DFT results

O-site C near the a-SiO₂/a-InGaZnO₄ interface, distance from interface 1 into the amorphous InGaZnO₄: 1.7 Å
functional: HISS
remark: one site in one model; one charge is only metastable; includes a wider rearrangement of the stack; an unsure charge correction; its depth differs with its charge; the same calculation in HSE06 missed its lab check
(+6/+5) charge transition level above the VBM of amorphous InGaZnO₄: 4.84 eV